DFT results

- ordered Hf₂.₅Zr₀.₅CN₂ (Cmmm, no. 65): PBE mean distance from Hf to its 6 nearest neighbours 2.289 Å